an ordinary bond between two Si atoms close to where nitrided SiO$_{2}$ meets the (001) face of silicon (1.2 Å into the Si from interface 1, total charge 0, reaction: Si-Si + H2S → Si-SH + H-Si) was studied in r²SCAN (remark: one path at one site in one model; not checked against measurements), where its initial-state energy, E$_{IS}$, with the lone neutral site and H$_{2}$S in the gas phase as the energy zero equals -0.05 eV, its apparent activation energy relative to the separated neutral site and gas-phase H$_{2}$S equals 1.81 eV and its energy of the final state with respect to the neutral site plus free H$_{2}$S equals 0.85 eV.